Crystal & Symmetry & System & Functional & Work function [eV] \\
\hline
(331) LiFeIr₂ surface & Fm3̄m & - & r2SCAN meta-GGA & 4.1 \\
(100) CsHf₂B₆ surface & Pbcm & - & r2SCAN meta-GGA & 2.0 \\
(041) SrRhAl₂ surface & Cmcm & - & r2SCAN meta-GGA & 3.4 \\
(131) Sc₂W₅B₇ surface & Cmcm & - & r2SCAN meta-GGA & 4.2 \\
TaW2Co2NiB3 & Pnma & (001) surface, no spin & r2SCAN meta-GGA & 4.6 \\
(0001) Pa₂C surface & P3̄m1 & - & r2SCAN meta-GGA & 3.2 \\
(111) TiTaPt₂ surface & P4/mmm & - & r2SCAN meta-GGA & 4.6 \\
Y8RhSe7 & Cmmm & (401) surface & r2SCAN meta-GGA & 2.8 \\
MoAs2Se & P-1 & (101) surface & r2SCAN+rVV10 & 4.7 \\
(001) W₂OsGa surface & P4/nmm & - & r2SCAN meta-GGA & 3.5 \\
Ti4N5 & C2/m & (201) surface & r2SCAN meta-GGA & 4.2 \\
(131) YCoSi₂ surface & Cmcm & non-spin-polarized & r2SCAN meta-GGA & 4.0 \\